r2SCAN+D4 predicts that Sr4O2TeSe [Amm2] (remark: doubtful: it includes the strain energy of another functional's geometry) has an energy of mixing from Sr2OTe and Sr2OSe in the Cmcm structure of 8.404 meV/atom.
LDA gives the neutral point defect V_Ga in Ag9Ga2Sn [#123] (24 atoms per supercell) (remark: doubtful) a density of states within about 0.4 eV of the Fermi level of 0.327 states/eV per atom.
PET-OMAD-S (machine-learned potential) gives the (110) surface of RuPd5GeSi2 [Amm2] (6.9 Å film) a surface energy of 1.7 J/m2.
r2SCAN+D3(BJ) gives the neutral point defect V_S (next to 2 Hf and 1 Zr) in Hf2ZrTaS8 [#12] (36 atoms per supercell) a mean outward shift of the defect site's first shell of neighbours of 0.311 Å and a largest shift of a host atom of 0.318 Å.
GGA-PBEsol predicts that the point defect Se_O in anti-ThCr2Si2-type La2BiO2 (1 in every 10 substituted) has a density of states within about 0.4 eV of the Fermi level of 0.202 states/eV per atom.
r2SCAN+D3(BJ) gives PH4Br [P4/nmm] a mean electron mass of 0.46 m_e.
HSE06 predicts that ordered LaCo2Si0.5Ge0.5N [#38] has a density of states within about 0.4 eV of the Fermi level of 0.255 states/eV per atom, a spin polarisation near the Fermi level of 9.40 % and a largest spin moment on one atom of 1.963 μB.
r²SCAN predicts that the neutral point defect V_O (3-fold site) in NaNiAsO4 [#2] (42 atoms per supercell) has a net spin moment of the cell of 12 μB and a largest spin moment on one atom of 1.685 μB.
PET-OMAD-S (machine-learned potential) predicts that Zn2GeTe4 [#121] has a lowest optical phonon at the zone centre (negative if imaginary) of 53.62 cm⁻¹.
GGA-PBEsol predicts that a film with its surfaces parallel to the (001) planes of TaV5W6 (~13 Å slab cut parallel to {110} of the cubic parent structure, with Nb occupying the outermost V sites) has a density of states within about 0.2 eV of the Fermi level of 0.776 states/eV per atom.
vdW-DF-C09 predicts that the point defect Al_Cr in BaCrS2 [#129] (1 in every 8 substituted) (remark: doubtful: it includes the strain energy of another functional's geometry) has a substitution energy of -0.9 eV.
GGA-PBEsol predicts that the point defect Ta_Mo in W6Mo [#69] (14.3% Ta doping) has a density of states within about 0.4 eV of the Fermi level of 0.479 states/eV per atom.